compound; space group; case; method; result; lab value
BiAlCl6; No. 148; -; vdW-DF-cx; "Voigt–Reuss–Hill shear modulus 20.91 GPa; Young's modulus (Voigt–Reuss–Hill average) 52.82 GPa; elastic constant C11 64.43 GPa; elastic constant C12 19.30 GPa; elastic constant C13 25.90 GPa"; -
Pb4SnSe4Te; R3m; -; PET-OMAD-S (machine-learned potential); atomic volume 29.0 Å^3/atom; -
LaFAt2; No. 160; -; rev-vdW-DF2; "Voigt–Reuss–Hill shear modulus 12.86 GPa; Young's modulus (Voigt–Reuss–Hill average) 33.06 GPa; elastic constant C11 71.09 GPa; elastic constant C12 29.47 GPa; elastic constant C13 8.19 GPa"; -
Co4PdSi5; No. 83; -; SevenNet-l3i5 (machine-learned potential); "elastic constant C11 255.4 GPa; elastic constant C12 225.3 GPa; elastic constant C13 140.8 GPa; elastic constant C33 360.9 GPa; elastic constant C44 -18.66 GPa"; -
ZrCr2B4; No. 71; -; r2SCAN; "volumetric mass density 6.143 g cm⁻³; average nearest-neighbor distance 1.985 angstrom; a 3.045 angstrom; b lattice parameter 3.192 angstrom; c-axis length 13.26 angstrom; mean Zr-site bond distance (CN = 12) 2.456 angstrom"; -
Ca4Hf3O10; No. 139; keeping the Sr4Hf3O10 lattice; mBJ; calculated min. direct gap 5.276 eV; -
InAgSe2; P-421m; on the lattice of YAgSe2; r2SCAN; calculated E_g 0.00 eV; unstrained InAgSe2 (chalcopyrite, I-42d): band gap 1.24 eV
Cd3Sn3S4Se2; C2/m; -; PBEsol+D3; atomic volume 22.3 Å^3/atom; -